Simulation summary

| formula | space group | system | functional | remark | result |
|---|---|---|---|---|---|
| (010) Al₅Fe₆Mn surface | No. 65 | 18.0 Å film | DFT-PBEsol | - | work function 4.75 eV |
| Zr3Pt4Si4 | Immm | - | DFT-r2SCAN | - | electronic density of states near the Fermi level (within about 0.4 eV) 0.302 states/eV per atom |
| La₃RhSn₂Zn₃ | No. 189 | - | PET-MAD-S 1.6 (machine-learned potential) | - | E_f -0.68 eV per atom |
| Mg5YPt | Cmcm | Cu substituting for Mg (10-fold site), 1 in 30 | AM05 | - | electronic density of states near the Fermi level (within about 0.4 eV) 0.481 states/eV per atom |
| (110) Co₄NiPt₅ surface | No. 123 | 5.7 Å film | MACE-MPA-0 (machine-learned potential) | - | surface energy γ 2.05 J m-2 |
| Ir8Rh2Co | C2/m | (001) surface, 11.6 Å film | DFT-PBEsol | - | work function 4.99 eV |
| (110) Co₃Ir₂ surface | No. 139 | 3.7 Å film | DFT-HSE06 | doubtful: it includes the strain energy of another functional's geometry | surface energy γ 2.40 J m-2 |
| TiNbW4N6 | Pmm2 | P substituting for N (site 1 of 4), 1 in 12 | DFT-HSE06 | - | electronic density of states near the Fermi level (within about 0.4 eV) 0.337 states/eV per atom |